Formula	Space group	Case	Theory	Calculated electronic band gap [eV]
monoclinic SnPtO4	C2/m	sheet, N = 3 layers	sX-LDA	3.78
tetragonal Ti3Ru2Pt (110) surface	P4/mmm	6.6 Å thin film	r2SCAN+SOC	0.00
trigonal SnGe2Te3	P3m1	-	HSE06 hybrid DFT	0.61
Ti6CN2	P42/mnm	(001) surface, 18.2 Å film	DFT (PBEsol)	0.00
monoclinic FeTeS	P2/m	-	HSE12s	0.00
Fe7Co	P-6m2	(11-20) surface, 3.6 Å film	r2SCAN meta-GGA	0.00
rhombohedral LaOH (11-20) surface	R-3m	6.0 Å thin film	HISS	3.70
WFePt2	P4/mmm	(110) surface, 3.8 Å film	PBEsol+DMFT	0.00